{"formula": "Li2TiN2", "sg": "P-3m1", "case": "(11-20) surface, 7.6 Å film", "xc": "DFT-PBEsol", "calculated band gap [eV]": 0.9}
{"formula": "Hf2Zr2N3", "sg": "Cm", "case": "sulfur dopant on a nitrogen site (S_N) (site 3 of 6), on 1 of 18 sublattice sites", "xc": "MACE-MPA-0 (machine-learned potential)", "ΔE_sub [eV]": 2.1}
{"formula": "ZrSi2", "sg": "Cmcm", "xc": "rMS-RPBEl", "density of electronic states g(E) within roughly 0.4 eV on either side of the Fermi level [states/eV per atom]": 0.241}
{"formula": "MgPdGa", "sg": "Pnma", "case": "(100) surface, 11.6 Å film", "xc": "r2SCAN+rVV10+SOC", "density of electronic states g(E) within roughly 0.2 eV on either side of the Fermi level [states/eV per atom]": 0.393}
{"formula": "SnSiC2", "sg": "R3m", "case": "bismuth dopant on a tin site (Bi_Sn), on 1 of 7 sublattice sites", "xc": "DFT (r2SCAN)", "density of electronic states g(E) within roughly 0.4 eV on either side of the Fermi level [states/eV per atom]": 0.116}
{"formula": "Ta8VN9", "sg": "Cc", "case": "middle pair", "xc": "HSEsol", "density of electronic states g(E) within roughly 0.4 eV on either side of the Fermi level [states/eV per atom]": 0.032}
{"formula": "GdTi2Ir2", "sg": "Fmmm", "xc": "hybrid DFT (HSE06)", "net spin moment [μB per atom]": 1.7}
{"formula": "Ga2SeS", "sg": "Pm", "xc": "DFT (LDA)", "directionally averaged hole effective mass (harmonic mean) [mₑ]": 0.304}
{"formula": "AgCuAsO4", "sg": "I-4", "xc": "hybrid DFT (HSE06)", "remark": "doubtful: it relaxed to a cell whose proportions differ from the given one's by over 8%", "mean atomic volume [A^3/atom]": 14}
{"formula": "Zr3TiNi4In2Sb2", "sg": "C2", "xc": "DFT-PBEsol", "remark": "doubtful", "directionally averaged hole effective mass (harmonic mean) [mₑ]": 0.619}
{"formula": "Ti2Pd2In", "sg": "P4/mbm", "xc": "HISS", "calculated band gap [eV]": 0.0}
{"formula": "Ti3Sn", "sg": "Pm-3m", "case": "scandium dopant on a titanium site (Sc_Ti), on 1 of 24 sublattice sites", "xc": "DFT (r2SCAN)", "density of electronic states g(E) within roughly 0.4 eV on either side of the Fermi level [states/eV per atom]": 1.330}
{"formula": "FeAlGe", "sg": "P42/mmc", "case": "Ga substituting for Al, 25% Ga", "xc": "r2SCAN+rVV10", "density of electronic states g(E) within roughly 0.4 eV on either side of the Fermi level [states/eV per atom]": 0.592}
{"formula": "MgSc2Ir(110) surface", "sg": "Fm-3m", "case": "thickness t = 7.0 Å", "xc": "BLYP", "WF [eV]": 3.0}
{"formula": "Hf2SnSe6", "sg": "P-31m", "case": "isolated sheet, 2 layers thick", "xc": "HSE06+D3", "ionization potential (IP) [eV]": 6.4}
{"formula": "Nb2TiC3", "sg": "C2/m", "case": "neutral niobium vacancy (V_Nb) (site 3 of 3), 36-atom simulation cell", "xc": "optB88-vdW", "density of electronic states g(E) within roughly 0.4 eV on either side of the Fermi level [states/eV per atom]": 0.299}
{"formula": "CoSn", "case": "film, in (10-10) orientation,, approx. thickness 10 Å, Si instead of the outermost Sn", "xc": "DFT (r2SCAN)", "remark": "doubtful: the cell isn't fully relaxed", "net spin moment [μB per atom]": 0.5}
{"formula": "Y2MnNi4P3", "sg": "P-4m2", "case": "neutral phosphorus vacancy (V_P) (4-fold site), 40-atom simulation cell", "xc": "DFT (r2SCAN)", "density of electronic states g(E) within roughly 0.4 eV on either side of the Fermi level [states/eV per atom]": 0.577, "DOS spin polarization near EF [%]": 1.09, "total spin magnetic moment of the cell [μ_B]": 15.37, "largest local magnetic moment (spin contribution) [μ_B]": 3.715}
{"formula": "BaPd2GeAs", "sg": "I4/mmm", "xc": "DFT-PBEsol", "GH [GPa]": 37.89, "Young's modulus E in the Hill approximation [GPa]": 99.99, "elastic tensor component C11 [GPa]": 139.9, "elastic tensor component C12 [GPa]": 63.44, "elastic tensor component C13 [GPa]": 71.97, "elastic tensor component C33 [GPa]": 136.4}
{"formula": "HfZrGe2O8", "sg": "Pm", "case": "neutral zirconium-on-hafnium antisite defect (Zr_Hf), 48-atom simulation cell", "xc": "hybrid DFT (HSE06)", "calculated largest spacing between adjacent energy levels near the Fermi level [eV]": 3.902, "calculated energy gap between occupied and unoccupied states [eV]": 3.902}
{"formula": "AuCu5Sn3Bi3", "sg": "P3m1", "case": "neutral tin vacancy (V_Sn) (site 2 of 3), 36-atom cell, chemical potentials of the pure elements", "xc": "DFT (r2SCAN)", "E_form [eV]": 1.2}
{"formula": "Ga3Al2P5(010) surface", "sg": "Imm2", "case": "thickness t = 9.6 Å", "xc": "HSEsol", "remark": "doubtful: it includes the strain energy of another functional's geometry", "specific surface energy [J m⁻²]": 0.9}
{"formula": "CsCeCdSe3", "sg": "Cmcm", "xc": "hybrid DFT (HSE06)", "remark": "doubtful", "calculated largest spacing between adjacent energy levels near the Fermi level [eV]": 3.140, "calculated energy gap between occupied and unoccupied states [eV]": 3.140, "experiment": "band gap = 2.4 eV (orthorhombic)"}
{"formula": "Pb2SeTe(100) surface", "sg": "Pmmn", "case": "thickness t = 17.7 Å", "xc": "TASK", "electron affinity (EA) [eV]": 3.1}